Simulation summary

## K2TlBi2F10 (#127)
HSE06 hybrid DFT results
computed smallest valence-to-conduction band separation at the same k-point: 2.39 eV
computed energy gap including spin-orbit interaction: 2.40 eV

## AlMo(BO3)2 (#155)
r²SCAN+U results
computed smallest valence-to-conduction band separation at the same k-point: 4.09 eV

## Cu2SnPS4F (#36)
r²SCAN+rVV10 results
computed smallest valence-to-conduction band separation at the same k-point: 1.34 eV

## Sr4O2(SO4)S (P-1)
r2SCAN meta-GGA results
computed smallest valence-to-conduction band separation at the same k-point: 4.31 eV